Relaxed structures from a DFT study of CH3 adsorbed on Si-terminated NiSi2(111) precovered with 15.6 Si per nm²

They can include metastable forms and reference structures, such as a clean host or a free molecule. Learned potentials proposed many of the starting structures, and made any amorphous part.

A slab (CH3Ni36Si90), relaxed in rev-vdW-DF2 with the first 54 atoms held:
130
Lattice="11.5344 0 0 -5.7672 9.9891 0 0 0 30" pbc="T T F"
Si 0 2.22 6
Si 3.845 2.22 6
Si 7.69 2.22 6
Si -1.922 5.55 6
Si 1.922 5.55 6
Si 5.767 5.55 6
Si -3.845 8.879 6
Si 0 8.879 6
Si 3.845 8.879 6
Ni 1.922 1.11 6.785
Ni 5.767 1.11 6.785
Ni 9.612 1.11 6.785
Ni 0 4.44 6.785
Ni 3.845 4.44 6.785
Ni 7.69 4.44 6.785
Ni -1.922 7.769 6.785
Ni 1.922 7.769 6.785
Ni 5.767 7.769 6.785
Si 0 0 7.57
Si 3.845 0 7.57
Si 7.69 0 7.57
Si -1.922 3.33 7.57
Si 1.922 3.33 7.57
Si 5.767 3.33 7.57
Si -3.845 6.659 7.57
Si 0 6.659 7.57
Si 3.845 6.659 7.57
Si 1.922 1.11 9.139
Si 5.767 1.11 9.139
Si 9.612 1.11 9.139
Si 0 4.44 9.139
Si 3.845 4.44 9.139
Si 7.69 4.44 9.139
Si -1.922 7.769 9.139
Si 1.922 7.769 9.139
Si 5.767 7.769 9.139
Ni 0 0 9.924
Ni 3.845 0 9.924
Ni 7.69 0 9.924
Ni -1.922 3.33 9.924
Ni 1.922 3.33 9.924
Ni 5.767 3.33 9.924
Ni -3.845 6.659 9.924
Ni 0 6.659 9.924
Ni 3.845 6.659 9.924
Si 0 2.22 10.709
Si 3.845 2.22 10.709
Si 7.69 2.22 10.709
Si -1.922 5.55 10.709
Si 1.922 5.55 10.709
Si 5.767 5.55 10.709
Si -3.845 8.879 10.709
Si 0 8.879 10.709
Si 3.845 8.879 10.709
Si -1.898 3.315 12.287
Si 1.948 3.315 12.287
Si 5.793 3.299 12.262
Si -3.813 6.641 12.282
Si 0.025 6.646 12.287
Si 3.86 6.64 12.279
Si -5.742 9.986 12.279
Si -1.883 9.983 12.262
Si 1.935 9.982 12.26
Ni 3.841 8.882 13.05
Ni 0.028 2.202 13.094
Ni 3.884 2.197 13.061
Ni 7.702 2.198 13.059
Ni -1.903 5.538 13.096
Ni 1.952 5.534 13.094
Ni 5.789 5.498 13.057
Ni -3.789 8.886 13.057
Ni 0.025 8.88 13.059
Si 5.79 7.756 13.655
Si 1.969 1.113 13.874
Si 5.796 1.093 13.901
Si 9.621 1.11 13.864
Si 0.026 4.425 13.895
Si 3.866 4.398 13.874
Si 7.72 4.4 13.869
Si -1.873 7.763 13.869
Si 1.927 7.762 13.864
Si 3.903 2.186 15.419
Si 7.716 2.187 15.416
Si 5.808 5.478 15.402
Si -3.762 8.88 15.402
Si 0.042 8.873 15.416
Si 3.85 8.876 15.395
Si 0.044 2.185 15.458
Si -1.889 5.53 15.458
Si 1.974 5.529 15.458
Ni 5.816 7.742 15.879
Ni 9.632 1.102 16.235
Ni 7.734 4.383 16.242
Ni -1.851 7.759 16.242
Ni 1.94 7.756 16.235
Ni 1.996 1.101 16.251
Ni 5.816 1.082 16.294
Ni 0.045 4.414 16.265
Ni 3.89 4.38 16.251
Si 3.985 6.688 16.765
Si 7.643 6.687 16.769
Si 5.812 9.853 16.765
Si -1.876 3.306 17.012
Si 1.962 3.307 17.02
Si 5.814 3.309 17.027
Si 0.043 6.631 17.012
Si -1.881 9.96 17.027
Si 1.976 9.958 17.022
Si 5.783 1.101 18.702
Si 2.021 1.153 18.701
Si 9.542 1.156 18.686
Si 3.857 4.333 18.701
Si 7.708 4.338 18.69
Si 0.011 4.434 18.685
Si -1.825 7.805 18.69
Si 1.847 7.807 18.686
Si 3.908 6.679 19.096
Si 7.658 6.678 19.105
Si 5.782 9.925 19.096
Si 3.897 0.006 19.698
Si 7.679 0.006 19.686
Si -1.902 3.322 19.695
Si 1.934 3.323 19.714
Si 5.788 3.282 19.698
Si 0.017 6.646 19.695
Si 5.779 7.763 20.06
C 5.78 7.763 21.95
H 5.778 6.731 22.331
H 4.887 8.281 22.329
H 6.674 8.278 22.331

A slab (CH3Ni36Si90), relaxed in rev-vdW-DF2 with the first 54 atoms held:
130
Lattice="11.5344 0 0 -5.7672 9.9891 0 0 0 30" pbc="T T F"
Si 0 2.22 6
Si 3.845 2.22 6
Si 7.69 2.22 6
Si -1.922 5.55 6
Si 1.922 5.55 6
Si 5.767 5.55 6
Si -3.845 8.879 6
Si 0 8.879 6
Si 3.845 8.879 6
Ni 1.922 1.11 6.785
Ni 5.767 1.11 6.785
Ni 9.612 1.11 6.785
Ni 0 4.44 6.785
Ni 3.845 4.44 6.785
Ni 7.69 4.44 6.785
Ni -1.922 7.769 6.785
Ni 1.922 7.769 6.785
Ni 5.767 7.769 6.785
Si 0 0 7.57
Si 3.845 0 7.57
Si 7.69 0 7.57
Si -1.922 3.33 7.57
Si 1.922 3.33 7.57
Si 5.767 3.33 7.57
Si -3.845 6.659 7.57
Si 0 6.659 7.57
Si 3.845 6.659 7.57
Si 1.922 1.11 9.139
Si 5.767 1.11 9.139
Si 9.612 1.11 9.139
Si 0 4.44 9.139
Si 3.845 4.44 9.139
Si 7.69 4.44 9.139
Si -1.922 7.769 9.139
Si 1.922 7.769 9.139
Si 5.767 7.769 9.139
Ni 0 0 9.924
Ni 3.845 0 9.924
Ni 7.69 0 9.924
Ni -1.922 3.33 9.924
Ni 1.922 3.33 9.924
Ni 5.767 3.33 9.924
Ni -3.845 6.659 9.924
Ni 0 6.659 9.924
Ni 3.845 6.659 9.924
Si 0 2.22 10.709
Si 3.845 2.22 10.709
Si 7.69 2.22 10.709
Si -1.922 5.55 10.709
Si 1.922 5.55 10.709
Si 5.767 5.55 10.709
Si -3.845 8.879 10.709
Si 0 8.879 10.709
Si 3.845 8.879 10.709
Si -1.899 3.313 12.275
Si 1.944 3.315 12.275
Si 5.79 3.316 12.275
Si -3.822 6.646 12.275
Si 0.022 6.647 12.274
Si 3.868 6.648 12.275
Si -5.742 9.974 12.28
Si -1.9 9.976 12.275
Si 1.948 9.977 12.275
Ni 0.023 2.205 13.069
Ni 3.867 2.208 13.065
Ni 7.711 2.207 13.065
Ni -1.9 5.533 13.071
Ni 1.945 5.536 13.073
Ni 5.789 5.536 13.065
Ni -3.818 8.863 13.07
Ni 0.025 8.868 13.071
Ni 3.869 8.867 13.069
Si 1.946 1.095 13.866
Si 5.789 1.102 13.862
Si 9.633 1.098 13.868
Si 0.022 4.42 13.861
Si 3.871 4.424 13.862
Si 7.707 4.425 13.862
Si -1.9 7.756 13.862
Si 1.95 7.76 13.861
Si 5.792 7.756 13.865
Si 0.036 2.196 15.424
Si 3.879 2.202 15.416
Si 7.723 2.2 15.418
Si -1.898 5.521 15.412
Si 1.965 5.525 15.412
Si 5.8 5.528 15.416
Si -3.804 8.855 15.423
Si 0.037 8.872 15.412
Si 3.883 8.86 15.424
Ni 1.969 1.081 16.23
Ni 5.806 1.091 16.226
Ni 9.655 1.085 16.233
Ni 0.038 4.404 16.248
Ni 3.884 4.417 16.225
Ni 7.725 4.415 16.226
Ni -1.874 7.741 16.245
Ni 5.815 7.743 16.23
Ni 1.972 7.754 16.248
Si 0.056 6.627 16.809
Si -1.896 3.306 16.976
Si 1.968 3.302 16.976
Si 5.802 3.309 16.973
Si -3.807 6.631 16.979
Si 3.891 6.634 16.976
Si -5.727 9.966 16.97
Si -1.879 9.97 16.979
Si 1.956 9.978 16.976
Si 1.858 1.143 18.639
Si 5.708 1.149 18.643
Si 9.563 1.137 18.641
Si 3.788 4.471 18.643
Si 7.625 4.469 18.643
Si 5.705 7.807 18.639
Si -0.057 4.492 18.654
Si -1.992 7.808 18.652
Si 1.847 7.79 18.654
Si 3.779 0.043 19.595
Si 7.64 0.034 19.585
Si 11.48 0.03 19.607
Si 1.864 3.356 19.589
Si 5.709 3.361 19.608
Si 9.556 3.353 19.585
Si -0.081 6.703 19.574
Si 3.791 6.694 19.588
Si 7.618 6.692 19.595
C -0.069 6.696 21.47
H 0.826 6.176 21.841
H -0.962 6.181 21.852
H -0.063 7.727 21.853
